DFT results

Within PET-MAD, Hf₄N₅ in I4/m (temperature: 1600) is found to have a mean linear thermal expansion from 300 K to 1600 K in dynamics under a universal potential of 8.8 10⁻⁶/K and a largest less least expansion among the cell's axes, from 300 K to 1600 K, in dynamics under a universal potential of 4.9 10⁻⁶/K.